Task: estimate the CAM-B3LYP+SOC result for orthorhombic Al3GaSb2Bi2 (Fmm2) (uniaxial [010] strain of -2%).
Answer: calculated E_gap 2.42 eV

Task: estimate the r²SCAN result for monoclinic SrCaN4 (C2).
Answer: minimum first-shell distance around Ca 2.311 Å and largest Ca–ligand distance in the first coordination shell 2.783 Å